Calculated properties

[AM05] Nb3Cu (Cmmm): volume per atom = 16.2 Å^3/atom
[DFT (r2SCAN)] orthorhombic ZrCu2Te3 (Imm2, #44), 2 GPa: calculated E_gap = 0.47 eV